Q: What does r²SCAN on HSE06 geometries give for the O_N–O_N complex in w-AlN (charge +1, spin 1/2, about Cs symmetry, nucleus: Al with 3 N at 1.88 to 1.91 Å and 1 O at 1.98 Å, 2.96 Å from the atom with the most spin, mean of 2 alike) (remark: this charge is never the stable one; the isotropic part lacks core polarization)?
A: The isotropic hyperfine parameter a for ²⁷Al is 33.5 MHz and the b(²⁷Al) = (A∥ − A_iso)/2 is 7.72 MHz.

Q: What does r²SCAN on HSE06 geometries give for the C_O–Mg_Al complex in α-Al2O3 [R-3c] (charge 0, spin 1/2, about C1 symmetry, nucleus: Al with 6 O at 1.83 to 1.98 Å, 2.88 Å from the atom with the most spin) (remark: the isotropic part lacks core polarization)?
A: The isotropic hyperfine parameter a for ²⁷Al is 19.9 MHz and the b(²⁷Al) = (A∥ − A_iso)/2 is 1.70 MHz.